Computed values

LAK on r²SCAN geometries run on low-density amorphous InGaZnO₄ (5.24 g/cm³), In atom (bonded to 5 O; 3.72 Å from the defect) at an O vacancy (charge 0; the missing O was bonded to 1 In, 1 Ga and 1 Zn; nearest metals In at 1.4 Å, Ga at 1.4 Å, Zn at 2.6 Å, Zn at 3.4 Å and Zn at 3.5 Å) (remark: such values missed their lab check, which had only other elements; a learned potential made the glass) finished: quadrupole coupling C_Q of ¹¹⁵In = 196 MHz
HSE06 on r²SCAN geometries run on non-crystalline In₂O₃, In atom (bonded to 6 O at 2.06 to 2.51 Å), defect-free, quenched sample 3 (remark: such values missed their lab check, which had only other elements; a learned potential made the glass) finished: quadrupole coupling C_Q of ¹¹⁵In = 272 MHz
r2SCAN run on amorphous indium-gallium oxide (3:1 In:Ga), In atom (bonded to 6 O at 2.15 to 2.34 Å), defect-free, quenched sample 4 (remark: such values missed their lab check, which had only other elements; a learned potential made the glass) finished: quadrupole coupling C_Q of ¹¹⁵In = -163 MHz, field-gradient asymmetry η = 0.86
HSE06 on r²SCAN geometries run on amorphous indium-gallium oxide (2:1 In:Ga), In atom (bonded to 6 O; 3.72 Å from the defect) at an O vacancy (charge 0; the missing O was bonded to 1 In and 2 Ga; nearest metals Ga at 2.0 Å, In at 2.1 Å, Ga at 2.3 Å, In at 2.4 Å and In at 3.2 Å) (remark: such values missed their lab check, which had only other elements; a learned potential made the glass) finished: quadrupole coupling C_Q of ¹¹⁵In = -382 MHz